First-principles data

Ca2In2S5, sheet / evGW0@PBEsol / computed energy band gap: 2.7 eV